Simulation summary

an antiparallel bilayer of ZrSe2 in AbC AcB stacking, under a vertical pressure of 8 GPa, sites lettered from the bottom, anions in capitals
functional: rev-vdW-DF2 with spin-orbit coupling
remark: not checked against measurements
valence-band maximum (VBM) at Γ vs. vacuum above the slab: -5.525 eV
fraction of the VBM state localized on layer 1 from the bottom: 58 %
fraction of the VBM state localized on layer 2 from the bottom: 42 %
conduction band edge at M with respect to the vacuum level above the slab: -5.282 eV
layer 1 character of the conduction-band minimum (bottom layer = 1): 32 %
layer 2 character of the conduction-band minimum (bottom layer = 1): 68 %

bond-breaking step that turns adsorbed HCN into adsorbed CN plus hydrogen adatom on Hf/N-terminated HfN(100)
functional: r2SCAN+rVV10//rev-vdW-DF2
remark: the same calculation in rev-vdW-DF2 missed its lab check; the program warned about an electronic state
intrinsic activation energy of the surface step, from the adsorbed reactant: 0.84 eV

CH3CH2CH2CH3 adsorbed on Ni/Si-terminated NiSi(010) (axes b < a < c)
functional: RPBE//rev-vdW-DF2
remark: the same calculation in rev-vdW-DF2 missed its lab check
E_ads (negative if bound): 0.26 eV
reaction energy of formation from gaseous CH₄ and gaseous H₂: 2.65 eV

adsorbate-free Mo (110) facet, Ga atom (bonded to 3 C, and to 3 Mo of the surface) of intact adsorbed GaEt3, adsorbate coverage of 0.89 per nm²
functional: PBEsol ΔSCF on r2SCAN+rVV10 geometries
remark: its lab check passed, but had no case like this; its calibration, in a metal, may not carry over; at best metastable, as a reacted form is lower
Fermi-referenced Ga 2p3/2 XPS binding energy calibrated to a single measured peak: 1115.95 eV

(101̄4)-oriented CoCl₂ surface, ligand transfer Cl* + Zn(C2H5)2 → C2H5* + ZnCl(C2H5), which hands C2H5 to a top Co atom (originally bonded to 5 Cl), surface unit cell of 1.49 nm²
functional: r2SCAN+rVV10
remark: this method missed its lab check on barriers; a lower path may exist; a spin crossing wasn't calculated; its electronic state is in doubt
E_a,rev (from the adsorbed products): 0.42 eV
overall activation barrier including product desorption (maximum energy increase from any state to a subsequent one): 1.71 eV

WCl6 adsorbed on bare Co(0001), coverage 1.19 per nm², intact
functional: r2SCAN+rVV10
remark: partly dissociated, with a bond stretched by over 18%; at best metastable, as a reacted form is lower in r2SCAN+rVV10
surface deformation energy: 0.16 eV
adsorbate strain energy (distortion/interaction analysis): 2.05 eV
interaction energy of adsorbate and substrate frozen in their adsorbed geometries: -5.43 eV
nonlocal correlation contribution to the adsorption energy (dispersion): -0.82 eV

amorphous In-Ga-Zn oxide (In:Ga:Zn = 3:1:1), Ga atom (bonded to 4 O; 2.35 Å from the defect) at an O vacancy holding two H (charge +2; as one H on metal and a hydroxyl; the missing O was bonded to 3 In and 1 Ga; nearest metals Ga at 1.7 Å, In at 2.3 Å, In at 2.6 Å, In at 2.9 Å and In at 3.3 Å)
functional: DFT-r2SCAN
remark: such values missed their lab check; a learned potential made the glass
⁷¹Ga QCC (C_Q): 19.4 MHz
quadrupolar asymmetry parameter η_Q: 0.39

Sn at the Σ3 (112)[1-10] symmetric tilt grain boundary in fcc Rh, substituting for Rh 1.4 Å from the boundary plane, one solute atom per 0.71 nm²
functional: DFT-r2SCAN
remark: this method missed its lab check
solute segregation energy, referenced to a substitutional site in bulk Rh (negative values favour segregation): -0.11 eV

bare Cu(111), reaction MoOCl4 → MoOCl3* + Cl* (dissociative adsorption), 0.88 nm² cell
functional: r2SCAN+rVV10
remark: the saddle covers only a later part of the step
TS bond length of the Mo–Cl bond that is cleaved: 3.08 Å
minimum possible magnitude of the imaginary frequency at the saddle point: 48 cm^-1

indium gallium zinc oxide (InGaZnO₄) in P2/m, substitutional Mn on the Ga site, ordered cations, spin moment of 2 μB in the +2 charge state and 3 μB in the +1 charge state
functional: DD-r2SCAN
remark: such barriers missed their lab check, and real ones can be far lower
classical barrier for hole capture at charge state +1 (configuration-coordinate diagram): 0.10 eV

(0001)-oriented α-quartz (SiO₂) with 9.7 × 10¹⁴ geminal surface hydroxyls per cm², etch step (*O)2SiF2 + COF2(g) → (*O)SiF3 + *OCOF (COF2 breaking the Si-O back bond), 1.44 nm² supercell
functional: r2SCAN+rVV10
pre-reaction highest occupied energy level of the slab with respect to vacuum: -8.17 eV
E_LUMO (slab, before reaction, vs. vacuum): -1.95 eV
Δμ_⊥ per cell (initial surface → adsorbed products, outward positive): -0.14 e Å

dizirconium silicide (Zr₂Si) in I4/mcm
functional: r2SCAN + Boltzmann transport
remark: this method missed its lab check
electron-phonon resistivity at 373 K along [100]: 40.2 micro-ohm cm
electron-phonon resistivity at 373 K along [001]: 15.4 micro-ohm cm
direction-averaged phonon-limited resistivity at 373 K: 26.1 micro-ohm cm

niobium subnitride (Nb₂N) in P3̄1m, Si impurity, Δμ_i ≤ 0 and vacancy E_f ≥ 0 as the only bounds on the rich limits, no limits from other compounds
functional: PBEsol on r2SCAN geometries
remark: not checked against measurements; a lower, disordered structure isn't counted; this route is in doubt
Nb-rich equilibrium activation enthalpy of interstitial diffusion, with its most stable site as the zero of energy: 3.83 eV
N-rich equilibrium activation enthalpy of interstitial diffusion, with its most stable site as the zero of energy: 4.53 eV

the reaction cyclo[CH(Si)CHCHCHCH]* → (Cp)* + Si* on Si-terminated NbSi2(10-12)
functional: RPBE//rev-vdW-DF2
remark: not checked against measurements
ΔE_r (each adsorbed species calculated separately): 0.12 eV

substrate-free Hf₀.₅Zr₀.₅O₂ film 8 cation layers thick, cut parallel to the (112) plane of the tetragonal P42/nmc crystal, indexed on a 3.6 × 3.6 × 5.2 Å cell, Hf and Zr in alternate planes, with 1 × (3 O replaced by 2 N) on each face per 37 Å² cell
functional: r2SCAN+rVV10
remark: not checked against measurements; it may have no barrier to the lower form; only metastable
mean bond length of nitrogen with 3 cation neighbours on the face of higher vacuum level E_vac: 2.13 Å
average net Bader charge of N with 3 cation neighbors at the face with the higher E_vac: -1.75 e
mean bond length of oxygen with 3 cation neighbours on the face of higher vacuum level E_vac: 2.10 Å
average net Bader charge of O with 3 cation neighbors at the face with the higher E_vac: -1.32 e
mean bond length of oxygen with 4 cation neighbours on the face of higher vacuum level E_vac: 2.25 Å
average net Bader charge of O with 4 cation neighbors at the face with the higher E_vac: -1.36 e

ZnO in P63mc, wurtzite structure, in tension along [10-10], other stresses relaxed
functional: RPBE
remark: the same calculation in r2SCAN missed its lab check
ideal tensile strength (first maximum of the true stress): 19.4 GPa

epitaxial Al₀.₅Ga₀.₅N on GaN(0001) with no misfit strain relaxation, N atom (bonded to 1 Al at 1.90 Å and 3 Ga at 1.96 Å; 1.0 Å into the Al0.5Ga0.5N from the interface at the Ga face (0001) of GaN) in a stack
functional: PBEsol ΔSCF on HSE06 geometries
remark: atoms' shifts narrowly missed their lab check; one small model of the interface; the alloy is an ordered stand-in; includes this model's interface dipole
N 1s binding energy shift relative to the average inside the GaN layer: 0.02 eV
initial-state (IS) term of the N 1s core-level shift (CLS) with the mean line inside the GaN set to zero: -0.11 eV
ΔBE(N 1s) from final-state screening (vs. GaN interior average): 0.13 eV

gaseous MoClI⁻, sextet, anion of: chloroiodomolybdenum
functional: ωB97X-D3(BJ)
Hirshfeld charge of the molybdenum atom: 0.00 e
Hirshfeld charge of the chlorine atom: -0.49 e
Hirshfeld charge of the iodine atom: -0.51 e
Hirshfeld ρ_s(Mo): 4.68
Hirshfeld ρ_s(Cl): 0.15
Hirshfeld ρ_s(I): 0.18

RP-phase Sr₂TiO₄ co-doped with 1 La at the Sr site and 1 Sc at the Ti site per 4 f.u., lowest arrangement found, stress-free, space group P1, the ideal Ruddlesden-Popper cell's axes a ≤ b, single domain at 0 K and fixed strain
functional: DFT (LDA)
remark: the same calculation in r2SCAN+rVV10 missed its lab check; the cell is polar, so this may be a frozen ferroelectric's response
⟨ε_s⟩: 47.3
static dielectric constant along a: 58.4
static relative permittivity along the b axis: 63.3
c-axis static dielectric constant: 20.2

neutral Ar atom interacting with a neutral I atom in vacuum, vs. E_cm, classical scattering on the repulsive part of V(r), lowest state found
functional: scalar-relativistic r2SCAN
remark: not checked against measurements
transport cross section at 100 eV: 4.96 Å²
transport cross section at 300 eV: 2.91 Å²
transport cross section at 1000 eV: 1.43 Å²
transport cross section at 3000 eV: 0.693 Å²

oxygen-doped GaAs (F-43m) with a dopant concentration of 3.4×10²⁰ atoms/cm³ (1.56% of the arsenic replaced), without spin-orbit coupling, periodic arrangement of neutral dopant atoms, undoped bulk r2SCAN cell dimensions
functional: TASK on r2SCAN geometries
remark: not checked against measurements; one dopant per cell can't show mixed charge states
no. of free carriers per dopant (host conduction or valence band): 0.00

gallium(III) arsenide (GaAs), C at an interstitial site, charge 0, spin 1, about Cs symmetry, nucleus: As with 4 Ga at 2.42 to 2.46 Å, 4.92 Å from the atom with the most spin, mean of 2 alike
functional: DD-PBE0 on HSE06 geometries
remark: the isotropic part lacks core polarization
isotropic hyperfine coupling to arsenic-75: 32.2 MHz
axial component T of the As-75 hyperfine tensor (A∥ = a_iso + 2T): 5.53 MHz

neutral Br atom interacting with a neutral Tl atom in vacuum, lowest state identified, atoms colliding head-on, vs. initial relative kinetic energy
functional: scalar-relativistic LDA
remark: not checked against measurements; lacks spin-orbit coupling, which matters here
distance of closest approach at 1 eV: 1.897 Å
distance of closest approach at 3 eV: 1.831 Å
distance of closest approach at 10 eV: 1.679 Å
distance of closest approach at 30 eV: 1.467 Å
distance of closest approach at 100 eV: 1.195 Å

the reaction Ru(EtCp)(dmpd)* → Ru(EtCp)* + dmpd* on Ru(0001) precovered with 0.6 dmpd per nm², 1.59 nm² cell, dmpd: 2,4-dimethylpentadienyl
functional: harmonic transition-state theory on rev-vdW-DF2
remark: this method missed its lab check on clean surfaces' barriers; the path may rise further; any barrier to entering the layer is left out; only an estimate, as no saddle converged; may be too fast, as any rise to the separated fragments isn't counted; further bonds break past the saddle
log10 of the reactive sticking coefficient at 300 °C, neglecting site blocking by the layer: -1.9